Calculated properties

Q: What does DFT-r2SCAN give for an O atom (neighbours Ga at 1.86 Å (which has 5 O), Zn at 1.96 Å (4 O), In at 2.29 Å (5 O); H at 2.18 Å; 2.18 Å from the defect) at interstitial H (charge 0; as H on metal; nearest metals Zn at 1.9 Å, Ga at 2.7 Å, Ga at 3.0 Å, Ga at 3.2 Å and Zn at 3.4 Å) in amorphous oxide with a metal composition of In:Ga:Zn = 1:2:1 (remark: a learned potential made the glass; the structure isn't a minimum in HSE06; this form is never the stable one in HSE06)?
A: The s contribution to the local spin moment in the PAW sphere is 0.008 electrons and the p spin population ρ$_{p}$ inside the atom's PAW sphere is 0.139 electrons.

Task: estimate the DFT-HSE06 result for the complex formed by a substitutional Ga impurity and a monovacancy in germanium-I (spin state with total moment 0 μB for defect charge -1 and 1 μB for defect charge -2) (remark: the spin is unsure; depends on the cell's size; such energies were too low in their lab check).
Answer: vertical emission energy for radiative electron capture at charge state -1 0.37 eV, vertical photoionization energy for electron emission from charge state -2 0.45 eV, vertical PL energy, valence band hole captured by the defect at q = -2 0.34 eV and vertical excitation energy from the VBM to the defect level, initial charge state -1 0.42 eV

Task: estimate the r²SCAN on r²SCAN+rVV10 geometries result for reacted CoCp(CO)2 (inserted into a surface Si-O bond) on dried amorphous SiO2, with strained, exposed Si and 1.4 free OH per nm² (coverage 0.69 per nm²) (remark: one small patch, and a learned potential made the glass; the surface is metastable, as it has a lower form; other products may be lower).
Answer: E$_{vac}$(with adsorbate) − E$_{vac}$(without adsorbate) -0.81 eV

Task: estimate the DD-PBE0 on HSE06 geometries result for a Hf vacancy defect in hafnium silicate (HfSiO$_{4}$) (I4$_{1}$/amd) (charge +2, spin 1, about C2 symmetry, nucleus: Si with 4 O at 1.57 to 1.72 Å, 3.37 Å from the atom with the most spin, mean of 2 alike) (remark: the state is in doubt).
Answer: integrated spin magnetization in the atom's Voronoi volume 0.000 electrons

Q: What does HSE06 on r²SCAN geometries give for an O atom (neighbours Ga at 1.83 Å (which has 3 O), In at 2.17 Å (6 O), In at 2.21 Å (5 O), In at 2.21 Å (6 O); 2.88 Å from the defect) at an O vacancy (charge +1; the missing O was bonded to 1 In, 1 Ga and 1 Zn; nearest metals Zn at 1.7 Å, Ga at 2.1 Å, In at 2.5 Å, Ga at 3.2 Å and Ga at 3.5 Å) in InGaZnO$_{4}$ (amorphous, quench rate = 270 K/ps) (remark: not checked against measurements; a learned potential made the glass; this form is never the stable one in HSE06)?
A: The contact hyperfine parameter for O-17 is -50.9 MHz, the smallest-magnitude principal component of the oxygen-17 hyperfine interaction is -38.5 MHz, the principal value of A(¹⁷O) with the second-largest magnitude is -38.6 MHz and the oxygen-17 principal hyperfine parameter A of largest magnitude is -75.5 MHz.

Q: What does DFT-HSE06 give for RuSc$_{3}$C$_{4}$ (Immm) (r2SCAN-optimized geometry with lattice parameters a < b < c) (remark: the lattice has imaginary phonons at 295 K in one or more functionals)?
A: The average Fermi velocity is 4.54 ×10⁵ m/s.

Q: What does r²SCAN+rVV10 give for the reaction O-H* + MoO2Cl2 → O-MoO2Cl* + HCl at a full inhibitor layer of acetic acid (bound by AcOH + OH* → C2H3O2* + H2O; 3.4 per nm²), less one molecule per cell, on a-WO$_{3}$ surface (4.1 OH nm⁻²) representing the native oxide of tungsten (cell footprint 1.46 nm²) (remark: one patch of a glass that a learned potential made)?
A: The partial charge of the reacting O atom at the transition state from Bader analysis is -1.13 e, the partial charge of the reacting H atom at the transition state from Bader analysis is 0.50 e, the partial charge of the reacting Mo atom at the transition state from Bader analysis is 2.60 e and the partial charge of the reacting Cl atom at the transition state from Bader analysis is -0.53 e.

Q: What does B2GP-PLYP-D3(BJ)//ωB97X-D3(BJ) give for the gas-phase dissociative ionization e⁻ + MgCl(OEt) → Mg(OEt)⁺ + Cl + 2 e⁻ (remark: not checked against measurements)?
A: The reaction threshold energy from thermochemistry at 0 K is 12.03 eV.

Q: What does LAK ΔSCF on r²SCAN geometries give for an O atom (neighbours Zn at 1.82 Å (which has 3 O), Zn at 1.86 Å (4 O), Zn at 1.97 Å (4 O); 3.28 Å from the defect) at an O vacancy (charge 0; the missing O was bonded to 2 Ga and 2 Zn; nearest metals Ga at 1.4 Å, Ga at 1.6 Å, Zn at 2.3 Å, Zn at 2.8 Å and Zn at 2.9 Å) in a-Ga-Zn-O (cation ratio Ga:Zn = 1:1) (remark: not checked against measurements; a learned potential made the glass)?
A: The O 1s core-level shift (CLS) from the mean O binding energy in the pristine film is -0.99 eV.

Task: estimate the HSE06 (partly with r²SCAN force constants) + T-matrix and Boltzmann transport result for substitutional Cl on the P site in cubic aluminum phosphide (1×10²⁰ cm⁻³ of defects in the +2 charge state, neglecting phonon-carrier scattering) (remark: the same calculation in r2SCAN missed its lab check on dopants that give free carriers; the defect's scattering is probably a little low).
Answer: mean phonon-defect scattering rate τ⁻¹ at 1 THz from the force-constant perturbation V$_{K}$ alone 0.47 ns⁻¹, mean phonon-defect scattering rate τ⁻¹ at 1.5 THz from the force-constant perturbation V$_{K}$ alone 3.5 ns⁻¹, mean phonon-defect scattering rate τ⁻¹ at 2 THz from the force-constant perturbation V$_{K}$ alone 26 ns⁻¹, mean phonon-defect scattering rate τ⁻¹ at 3 THz from the force-constant perturbation V$_{K}$ alone 62 ns⁻¹, mean phonon-defect scattering rate τ⁻¹ at 4 THz from the force-constant perturbation V$_{K}$ alone 27 ns⁻¹ and mean phonon-defect scattering rate τ⁻¹ at 6 THz from the force-constant perturbation V$_{K}$ alone 41 ns⁻¹

Task: estimate the TASK on r²SCAN geometries result for SnO2 (P42/mnm) with W on 2.08% of the Sn sites (5.7×10²⁰ cm⁻³) (periodic array of neutral dopants, at the undoped r2SCAN lattice, no spin-orbit coupling) (remark: not checked against measurements; dopant states pin the Fermi level, so the carrier count is an estimate).
Answer: electron–dopant scattering potential (rms matrix element × cell volume) for states 0.57 Å⁻¹ apart and 1.07 eV from the band edge 72 eV Å³

Task: estimate the r²SCAN+rVV10 result for a vacancy of Si in free-standing monolayer MoSi2N4 (remark: not checked against measurements).
Answer: formation energy when neutral (from diamond-structure Si) 9.91 eV

Task: estimate the PBE0-D3(BJ)//ωB97X-D3(BJ) result for the gas-phase DEA reaction GaCl$_{2}$(OH) + e⁻ → GaCl(OH)⁻ + Cl (remark: not checked against measurements).
Answer: reaction threshold energy from thermochemistry at 0 K 1.55 eV

Task: estimate the RPBE on rescaled r²SCAN geometries result for a free-standing 0.77 nm thick (100) film of nickel monosilicide (NiSi) (Pnma) (conduction along [001] at 300 K, slab of 12 atomic layers cleaved to leave Si 0.87 Å above the underlying Ni plane on each face, ordered array of 5.4 F adatoms per nm² on the upper face) (remark: not checked against measurements).
Answer: conductance per unit width in the ballistic limit (Fermi energy shifted by -0.2 eV) 4.64 G₀/nm, conductance per unit width in the ballistic limit (Fermi energy shifted by -0.1 eV) 4.10 G₀/nm, conductance per unit width in the ballistic limit (Fermi energy shifted by +0.1 eV) 4.23 G₀/nm and conductance per unit width in the ballistic limit (Fermi energy shifted by +0.2 eV) 3.60 G₀/nm

Q: What does B3LYP-D4/C-PCM give for the reaction of the OH⁻ anion with GeH$_{3}$–SnH$_{3}$ (model compound for GeSn) that cleaves the Ge–Sn linkage in water (3 more waters included explicitly, 1 mol dm⁻³ etchant, proceeds directly with no adduct) (remark: this method missed its lab check)?
A: The free energy difference at 25 °C between the two points that fix the ωB97M-V barrier (upper minus lower) is 105.2 kJ mol⁻¹.

Q: What does ωB97M-V//ωB97X-D3(BJ) give for e + Rh(OAc)$_{2}$ → OAc + Rh(OAc)+ + 2e (dissociative ionization, gas phase) (remark: not checked against measurements)?
A: The reaction threshold energy from thermochemistry at 0 K is 11.94 eV.